* HfTiN in P3m1, (11-20) surface, 9.3 Å film: SOGGA work function 3.18 eV
* monoclinic MnRhCl<sub>6</sub> in C2: r²SCAN+rVV10 lattice constant a 6.058 Å, lattice constant b 10.23 Å, lattice constant c 6.090 Å, density 3.469 g/cm³, mean distance to the nearest neighbour 2.323 Å, β of the conventional cell 110.0 °
* rhombohedral ScBiTe<sub>3</sub> in R3m, atomically thin sheet, 1-layer-thick film: rVV10 calculated smallest direct gap 1.326 eV
* perovskite CaMoO<sub>3</sub>, Sb<sub>Ca</sub> center, 25% Sb doping: PBEsol+DMFT largest lasting moment of a d shell in the paramagnet 1.505 μB, largest instantaneous moment of a d shell 2.176 μB
* ZrAu3 in Pmmn, (100) surface, 4.8 Å film: r²SCAN+SOC work function 4.58 eV
* monoclinic CaLa<sub>3</sub>Rh<sub>4</sub>Sn<sub>8</sub> in Cm: PBEsol calculated band gap 0.00 eV
* Ti3W in Cmcm, (001) surface, 4.4 Å film: TM density of states within about 0.2 eV of the Fermi level 1.575 states/eV per atom
* Zn4S3Te in Amm2, P substituting for Te, 1 in 4: r²SCAN+D3(BJ) substitution energy 0.72 eV
* TiPtSe<sub>4</sub>, In<sub>Ti</sub> center in a sheet, substituted fraction x = 1/6: r2SCAN work function 5.71 eV
* Nb4N5 in I4/m, B substituting for N (4-fold site), 1 in 20: r2SCAN substitution energy 2.95 eV
* (010) orthorhombic TiPtSi<sub>2</sub> surface in Pmn2<sub>1</sub>, 11.1 Å thick film: r²SCAN+SOC (remark: doubtful: it includes the strain energy of another functional's geometry) surface energy 1.63 J/m2
* MgRuNiGa in F-43m, neutral Ni-on-Mg antisite, 32-atom cell: PBEsol density of states within about 0.4 eV of the Fermi level 0.517 states/eV per atom
* rock-salt SnSe in Fm-3m: HSE06 calculated gap between filled and empty levels 0.000 eV
* (100) tetragonal Y<sub>5</sub>SiSe<sub>4</sub> surface in I4/m, 18.1 Å thick film: LDA work function 2.69 eV
* (001) cubic PuSb surface in Fm-3m, 12.3 Å thick film: PBEsol density of states within about 0.2 eV of the Fermi level 4.897 states/eV per atom, spin polarisation near the Fermi level 97.08 %, largest spin moment on one atom 4.915 μB
* (11-20) rhombohedral MgHgS<sub>2</sub> surface in R-3m, 7.9 Å thick film: r²SCAN+D3(BJ) electron affinity 3.80 eV